Within HISS, O interstitial near the o-Hf<sub>0.5</sub>Zr<sub>0.5</sub>O<sub>2</sub>(100)/a-SiO<sub>2</sub> interface (host a-SiO<sub>2</sub>, depth from interface 1: 4.4 Å, bonded neighbors: 2 Si at q = 0, 2 Si at q = -2) (remark: one site in one model; the defect moves or rebonds away from this site; not converged with the cell's size; its depth differs with its charge; the same calculation in HSE06 missed its lab check) is found to have a transition level above valence band of orthorhombic Hf0.5Zr0.5O2 (-1/-2) of 5.42 eV.

an O vacancy with added 2 H near the interface of orthorhombic Hf0.5Zr0.5O2(100) on amorphous Al2O3 (0.0 Å into the amorphous Al2O3 from interface 1) was studied in TASK (remark: one site in one model; a metastable level in HSE06; the same calculation in HSE06 missed its lab check), where its transition level above valence band of orthorhombic Hf0.5Zr0.5O2 (+2/+1) equals 4.39 eV, its transition level above valence band of orthorhombic Hf0.5Zr0.5O2 (+1/0) equals 2.21 eV, its transition level above valence band of orthorhombic Hf0.5Zr0.5O2 (0/-1) equals 4.97 eV and its transition level above valence band of orthorhombic Hf0.5Zr0.5O2 (-1/-2) equals 4.72 eV.